DFT results

When the aqueous cleavage of the Hf-N bond of Hf(NH2)3-NHHf(NH2)3 (a cluster model of a nitrogen-rich nitride of Hf) by H2O2 (keeping its O-O bond) (3 extra explicit H2O, [etchant] = 1 M, incoming ligand coordinates to the metal first) is calculated with ωB97M-V/SMD//B3LYP-D4 (remark: this method missed its lab check; includes the metal's uptake of water; the metal may hold too few waters; forms with a further bridge, which can be much lower, were left out), the Eel(product complex) − Eel(separated reactants) is -561.5 kJ mol⁻¹.

We ran RPBE//r2SCAN+rVV10 on the removal of one surface atom as SiBr4(g) on initially bare Si0.5Ge0.5(100), with buckled dimers (p(2×2)), after adsorbing 6.5 Br per nm² (A = 1.23 nm² per surface cell) (remark: not checked against measurements; an upper bound; one random arrangement of the alloy) and found that its removal energy at the easiest site found, with any ligands taken from the surface is 1.84 eV.

We ran PBEsol on HSE06 geometries on Fe on In's site in bixbyite In2O3 [Ia-3] (charge +1, spin 2, on the In site with 6 O at a mean 2.19 Å, about C2 symmetry, nucleus: In with 6 O at 2.12 to 2.29 Å, 3.33 Å from the atom with the most spin, mean of 2 alike) and found that its Voronoi atomic spin population ρ is 0.006 electrons.

When the reaction AlI2* → AlI* + I* on Al-terminated Al3Ta(110) is calculated with rev-vdW-DF2 (remark: this method puts whole depositions too far uphill; the surface itself rearranges), the reaction energy with each species adsorbed separately is 0.38 eV.

When the band of the scissor of NH2 bonded to Si (3 modes per cell) at the reacting site before the step N-H* + Hf(OMe)4 → N-Hf(OMe)3* + MeOH on β-Si3N4(0001) with 6.0 NH2/nm² and 6.0 NH/nm² (A_cell = 1.5 nm²) is calculated with r2SCAN+rVV10 (remark: such values missed their lab check in r2SCAN+rVV10), the harmonic vibrational frequency (intensity-weighted average) is 1530 cm^-1 and the harmonic frequency with H replaced by D is 1149 cm^-1.

When O interstitial defect in amorphous InGaZnO4, cooling rate = 270 K/ps (at a site where it rests at charge 0 as a peroxide ion, with O bonded to Ga at 2.05 Å, and O bonded to Zn at 1.98 Å, In at 2.28 Å, In at 2.29 Å) is calculated with HSE (remark: a learned potential made the glass; not checked against measurements, and a related check on crystals missed; the RPA puts such levels lower in energy; one site in one model; includes a lasting rearrangement of the glass), the (0/2−) charge transition level below the CBM is 1.20 eV.

When randomly distributed substitutional Si on Ta sites in tantalum monocarbide [No. 225] (Ta-site fraction 6%, overall site fraction 2.9/100) is calculated with LDA on PBEsol geometries, the electronic density of states at the Fermi energy, N(EF) is 0.28 states/(eV atom).

When the reaction O-H* + O-TaCl4* → (O)2TaCl3* + HCl (later ligand exchange; following O-H* + TaCl5 → O-TaCl4* + HCl; the grafted Ta is bonded to one O and one OH of the surface) on amorphous SiO2 with 4.1 OH groups per square nanometer (lateral cell area of 1.45 nm²) is calculated with HSE06-D3(BJ)//r2SCAN+rVV10 (remark: not checked against measurements; one patch of a glass that a learned potential made), the ΔE to the non-interacting products (reaction energy) is 0.81 eV, the reaction energy including product desorption, at the best site found is 0.68 eV, the reaction energy to the adsorbed products, before desorption is 0.40 eV and the E_des of the gaseous product is 0.41 eV.

When an In atom (bonded to 5 O; 3.91 Å from the defect) at an O vacancy holding one H (charge +1; as H on metal; the missing O was bonded to 3 In and 1 Ga; nearest metals In at 2.2 Å, In at 2.2 Å, In at 2.3 Å, Ga at 2.4 Å and In at 3.1 Å) in amorphous In-Ga-Zn oxide (In:Ga:Zn = 4:1:1) is calculated with LAK on r2SCAN geometries (remark: such values missed their lab check, which had only other elements; a learned potential made the glass), the ¹¹⁵In quadrupolar coupling constant C_Q is -81 MHz.

We ran optB88-vdW//rev-vdW-DF2 on the reaction Al(MeCp)I2* → AlI2* + (MeCp)* on Al/Sc-terminated Al3Sc(111) (remark: the same calculation in rev-vdW-DF2 missed its lab check) and found that its transition-state energy relative to the adsorbed reactant is 0.20 eV and its apparent activation energy relative to the gas-phase reactant is -2.38 eV.

We ran HSE06 + Boltzmann transport with a constant mean free path on Br2 La2 P1 [No. 164] (structure optimized with r2SCAN) (remark: the same calculation in r2SCAN missed its lab check; without dispersion, so weakly bound layers or chains may lie too far apart; so anisotropic that a polycrystal's value can lie far from the mean; numerically unsure, as it hardly conducts in one direction) and found that its ordinary RH at 295 K (H ∥ a, low-field limit, negative if electron-like) is -4.52 ×10⁻¹⁰ m³/C, its 295 K low-field ordinary Hall coefficient (B along c, electrons negative, holes positive) is -9.05 ×10⁻¹⁰ m³/C and its orientationally averaged weak-field ordinary Hall coefficient at 295 K is -6.03 ×10⁻¹⁰ m³/C.

When CHCO adsorbed on Ru(10-15) is calculated with RPBE//rev-vdW-DF2 (remark: the same calculation in rev-vdW-DF2 missed its lab check), the formation energy (gas-phase references: CH4, H2O, H2) is 2.85 eV.